DFT results

With r2SCAN ΔSCF on r2SCAN+rVV10 geometries, we obtain for a surface Mo atom (bonded to 10 Mo, and to Cl of the adsorbate; level with the adsorbate-free surface's top heavy atom; one of 9 alike) beside reacted GeCl4 (split into Ge (on Mo) and 4 × Cl (on Mo)) on bare Mo(110) (coverage 0.89 per nm²) (remark: its lab check passed, but had no case like this; other products may be lower) an E$_{B}$(Mo 3d5/2) (E$_{F}$ = 0, calibrated to one experimental line) of 227.70 eV, a ΔE$_{B}$(Mo 3d5/2) relative to the substrate line of -0.20 eV, a Mo 3d5/2 initial-state shift vs. the substrate line of -0.04 eV and a final-state component of the Mo 3d5/2 CLS (referenced to the substrate line) of -0.16 eV.